Simulation summary

* initially clean Ru(0001) after adsorption of 4.0 I atoms per nm², 0.76 nm² cell: RPBE//r2SCAN+rVV10 (remark: r2SCAN+rVV10 missed its lab check on level shifts) vacuum level relative to the Fermi level 4.05 eV, change in work function from the unmodified surface -0.75 eV